Calculated properties

When the (101) surface of CoIn2 (I4/mcm) (10.5 Å film) is calculated with LDA (remark: doubtful: it includes the strain energy of another functional's geometry), the γ_surf is 1.10 J m-2.
When the (001) surface of Sr2Bi3 (Pnna) (9.9 Å film) is calculated with PBEsol, the calculated bandgap is 0.00 eV.
We ran r2SCAN on the neutral point defect V_{O} in Sn2ZrO6 (No. 162) (27-atom host supercell, chemical potentials taken from the elemental phases) and found that its defect formation enthalpy ΔHf is 4.39 eV.
We ran LAK on the point defect Sn_{V} in 1T-vanadium diselenide (on 1 of 9 sublattice sites) (remark: not the ground state; doubtful) and found that its N(E) within ~0.4 eV of EF is 0.619 states/eV per atom.
We ran optB88-vdW on the neutral point defect Hf_{Zr} (next to 2 C and 4 N) in Zr3Hf3CN3 (No. 1) (30-atom host supercell, chemical potentials taken from the elemental phases) (remark: doubtful: it includes the strain energy of another functional's geometry) and found that its defect formation enthalpy ΔHf is 0.09 eV.
We ran HSE06 on the (100) face of Ga5MoSc2 (No. 107) (6.1 Å thick film) and found that its N(E) within ~0.2 eV of EF is 0.431 states/eV per atom.
When the (010) face of Ag2Y3Si4 (No. 12) (6.3 Å thick film) is calculated with LDA (remark: doubtful: it includes the strain energy of another functional's geometry), the γ_surf is 1.52 J m-2.
When the neutral point defect Sn_{In} (site 2 of 7) in Sn2In7Ag3 (No. 156) (36-atom host supercell, chemical potentials taken from the elemental phases) is calculated with HSE06 (remark: doubtful: it includes the strain energy of another functional's geometry), the defect formation enthalpy ΔHf is 0.20 eV.